DFT results

(0001)-oriented wurtzite Al0.67Sc0.33N between shorted (110)-oriented molybdenum electrodes, 8 cation planes thick, ordered alloy with zigzag chains of the rarer cation, bcc Mo strained to fit the film, abrupt single-domain model, with Ru in place of the metal of the electrode's first plane at its top interface, polarized away from the top interface; PBEsol on r2SCAN+rVV10 geometries (remark: not checked against measurements; an electrode reconstructed); out-of-plane electric field in the film (negative if it opposes the polarization): -1.1 MV/cm
a shorted capacitor of polar (Pca21) Hf0.5Zr0.5O2 (001) between Si-ended CoSi2(001) electrodes, 8 cation planes thick, ordered alloy, fluorite-type CoSi2 strained to fit the film, abrupt single-domain model, polarization counted from cubic fluorite, with 1 O added for each outermost cation at its top interface, polarized toward the top interface; TASK on r2SCAN+rVV10 geometries (remark: not checked against measurements; the electrode is strained by up to 5.1%; an electrode reconstructed); out-of-plane electric field in the film (negative if it opposes the polarization): -1.8 MV/cm
wurtzite-phase Ga0.67Sc0.33N (0001) layer between two grounded Si-terminated CoSi2 (111) contacts, 8 cation planes thick, ordered alloy with zigzag chains of the rarer cation, fluorite-type CoSi2 strained to fit the film, abrupt single-domain model; PBEsol on r2SCAN+rVV10 geometries (remark: not checked against measurements); out-of-plane electric field in the film (negative if it opposes the polarization): 3.1 MV/cm
metal–ferroelectric–metal stack (P4mm PbTiO3 (001) film, IrO2 (110) electrodes with O termination, short-circuited), 11 cation planes thick, ending in PbO, rutile IrO2 strained to fit the film, single domain; RPBE on r2SCAN+rVV10 geometries (remark: not checked against measurements; an electrode reconstructed; an interface reacted); out-of-plane electric field in the film (negative if it opposes the polarization): -1.8 MV/cm
a shorted capacitor of polar (Pca21) HfO2 (001) between Ti-ended TiN(111) electrodes, 8 cation planes thick, rock-salt TiN strained to fit the film, abrupt single-domain model, polarization counted from cubic fluorite, with 1/2 F added for each outermost cation at its top interface, polarized away from the top interface; TASK on r2SCAN+rVV10 geometries (remark: not checked against measurements); out-of-plane electric field in the film (negative if it opposes the polarization): -0.4 MV/cm
shorted metal-ferroelectric-metal structure of Pca2_1 Hf0.5Zr0.5O2(001) with Al(111) as top and bottom electrodes, 8 cation planes thick, ordered alloy, fcc Al strained to fit the film, abrupt single-domain model, polarization counted from cubic fluorite; TASK on r2SCAN+rVV10 geometries (remark: not checked against measurements; the electrode is strained by up to 6.9%); out-of-plane electric field in the film (negative if it opposes the polarization): 1.4 MV/cm
orthorhombic (Pca2_1) Hf0.5Zr0.5O2(001) ferroelectric capacitor with Ti-terminated TiN(111) electrodes at zero bias, 8 cation planes thick, ordered alloy, rock-salt TiN strained to fit the film, abrupt single-domain model, polarization counted from cubic fluorite, with 1 O added for each outermost cation at its top interface, polarized away from the top interface; r2SCAN+rVV10 (remark: not checked against measurements; the film became distorted at an interface); out-of-plane electric field in the film (negative if it opposes the polarization): -6.5 MV/cm
RhAl(110)/Pca2_1-Hf0.5Zr0.5O2(001)/RhAl(110) heterostructure under short-circuit boundary conditions, 8 cation planes thick, ordered alloy, CsCl-type RhAl strained to fit the film, abrupt single-domain model, polarization counted from cubic fluorite; TASK on r2SCAN+rVV10 geometries (remark: not checked against measurements); out-of-plane electric field in the film (negative if it opposes the polarization): 4.1 MV/cm
shorted metal-ferroelectric-metal structure of Pca2_1 Hf0.5Zr0.5O2(111) with Ru(0001) as top and bottom electrodes, 6 cation planes thick, ordered alloy, hcp Ru strained to fit the film, abrupt single-domain model, polarization counted from cubic fluorite, with Mo in place of the metal of the electrode's first plane at its top interface, polarized away from the top interface; LDA on r2SCAN+rVV10 geometries (remark: not checked against measurements); out-of-plane electric field in the film (negative if it opposes the polarization): 5.3 MV/cm
metal-ferroelectric-metal stack of (001)-oriented P4mm PbZr0.5Ti0.5O3 and Rh(001) electrodes at zero bias, 17 cation planes thick, ending in PbO, ordered alloy, fcc Rh strained to fit the film, single domain; TASK on r2SCAN+rVV10 geometries (remark: not checked against measurements; the electrode is strained by up to 6.0%; an interface reacted); out-of-plane electric field in the film (negative if it opposes the polarization): 0.2 MV/cm
a shorted capacitor of wurtzite AlN (0001) between Ti-ended TiN(111) electrodes, 8 cation planes thick, rock-salt TiN strained to fit the film, abrupt single-domain model, with 1/3 N removed for each outermost cation at its top interface, polarized away from the top interface; TASK on r2SCAN+rVV10 geometries (remark: not checked against measurements); out-of-plane electric field in the film (negative if it opposes the polarization): 8.1 MV/cm
RuAl(110)/Pca2_1-Hf0.5Zr0.5O2(001)/RuAl(110) heterostructure under short-circuit boundary conditions, 8 cation planes thick, ordered alloy, CsCl-type RuAl strained to fit the film, abrupt single-domain model, polarization counted from cubic fluorite, with 1/2 N added for each outermost cation at its top interface, polarized toward the top interface; PBEsol on r2SCAN+rVV10 geometries (remark: not checked against measurements); out-of-plane electric field in the film (negative if it opposes the polarization): -0.9 MV/cm
TiC(110)/Pca2_1-Hf0.5Zr0.5O2(001)/TiC(110) heterostructure under short-circuit boundary conditions, 8 cation planes thick, ordered alloy, rock-salt TiC strained to fit the film, single domain, polarization counted from cubic fluorite; RPBE on r2SCAN+rVV10 geometries (remark: not checked against measurements; an electrode reconstructed; an interface reacted); out-of-plane electric field in the film (negative if it opposes the polarization): -2.9 MV/cm
a shorted capacitor of polar (Pca21) Hf0.5Zr0.5O2 (001) between Mo(110) electrodes, 8 cation planes thick, ordered alloy, bcc Mo strained to fit the film, abrupt single-domain model, polarization counted from cubic fluorite, with 1 O added for each outermost cation at its top interface, polarized away from the top interface; RPBE on r2SCAN+rVV10 geometries (remark: not checked against measurements); out-of-plane electric field in the film (negative if it opposes the polarization): -2.0 MV/cm
(0001)-oriented wurtzite Al0.67Sc0.33N between shorted (001)-oriented gold electrodes, 8 cation planes thick, ordered alloy with zigzag chains of the rarer cation, fcc Au strained to fit the film, abrupt single-domain model; r2SCAN+rVV10 (remark: not checked against measurements); out-of-plane electric field in the film (negative if it opposes the polarization): -3.5 MV/cm
orthorhombic (Pca2_1) ZrO2(001) ferroelectric capacitor with B-terminated ZrB2(0001) electrodes at zero bias, 8 cation planes thick, AlB2-type ZrB2 strained to fit the film, abrupt single-domain model, polarization counted from cubic fluorite; LDA on r2SCAN+rVV10 geometries (remark: not checked against measurements); out-of-plane electric field in the film (negative if it opposes the polarization): 2.6 MV/cm